Calculated properties

Ga(NEt2)3 adsorbed on α-cristobalite SiO2(101) with 4.9 single silanols per nm², adsorbed as the whole molecule, 0.61 per square nanometre by rev-vdW-DF2//r2SCAN+rVV10 (remark: the same calculation in r2SCAN+rVV10 missed its lab check; counts from the monomer, though the vapour can be largely dimers; at best metastable, as a reacted form is lower in r2SCAN+rVV10) => ΔE_ads (negative means binding) -1.18 eV